Calculated properties

Task: estimate the DFT (PBE) result for GaAlSb2 [#12] ((001) in-plane biaxial strain of +2%) (remark: doubtful).
Answer: E(ε) − E(0) 6.519 meV/atom

Task: estimate the SevenNet-l3i5 (machine-learned potential) result for TiNbVN3 [#44] (uniaxial strain ε = -1.5% along [100]).
Answer: E(ε) − E(0) 1.943 meV/atom and applied uniaxial stress (σ > 0 for tension) -4.243 GPa

Q: What does DFT (PBEsol) give for InGaAlP3 [#156] ((0001) in-plane biaxial strain of +3%)?
A: The E(ε) − E(0) is 19.20 meV/atom and the mean in-plane stress σ∥ (positive = tensile) is 4.532 GPa.

Q: What does Stillinger-Weber (force field) give for Cd3HgTe4 [#215] ((001) in-plane biaxial strain of -1%)?
A: The E(ε) − E(0) is 1.275 meV/atom and the mean in-plane stress σ∥ (positive = tensile) is -0.608 GPa.

Q: What does PET-OMat-S (machine-learned potential) give for Ge5SiN8 [F-43m] (+4.5% uniaxial strain along [111])?
A: The E(ε) − E(0) is 29.97 meV/atom and the applied uniaxial stress (σ > 0 for tension) is 20.80 GPa.

Task: estimate the PET-OMat-S (machine-learned potential) result for Mn2PtPd [#47] (uniaxial strain ε = +2.4% along [100]) (remark: doubtful: it relaxed to a cell whose proportions differ from the given one's by over 8%).
Answer: E(ε) − E(0) 2.023 meV/atom and applied uniaxial stress (σ > 0 for tension) 1.494 GPa

Q: What does PET-OMAD-S (machine-learned potential) give for Ba2LaNbO6 [#12] ((001) in-plane biaxial strain of -2.4%)?
A: The E(ε) − E(0) is 7.554 meV/atom and the mean in-plane stress σ∥ (positive = tensile) is -3.356 GPa.

Q: What does SevenNet-0 (machine-learned potential) give for fcc Ir [Fm-3m] (+1.5% biaxial strain in the (111) plane, other dimensions held)?
A: The E(ε) − E(0) is 13.42 meV/atom and the mean in-plane stress σ∥ (positive = tensile) is 9.520 GPa.

Task: estimate the DFT (PBEsol) result for D019 Ti3Ga [#194] ((0001) in-plane biaxial strain of -0.75%).
Answer: E(ε) − E(0) 1.452 meV/atom and mean in-plane stress σ∥ (positive = tensile) -2.040 GPa

Q: What does GFN1-xTB (tight binding) give for W2S3Se [Cm] (+1% biaxial strain in the (100) plane)?
A: The E(ε) − E(0) is 2.469 meV/atom and the mean in-plane stress σ∥ (positive = tensile) is 2.229 GPa.

Task: estimate the DFT (PBE) result for cubic CaTiO3 [#221] (ε_biax = +2% in the (001) plane, all other strains zero).
Answer: E(ε) − E(0) 11.45 meV/atom and mean in-plane stress σ∥ (positive = tensile) 7.696 GPa

Q: What does DFT (PBEsol) give for Si5GeSb8 [Pm] (+3% uniaxial strain along [100])?
A: The E(ε) − E(0) is 3.115 meV/atom and the applied uniaxial stress (σ > 0 for tension) is 0.995 GPa.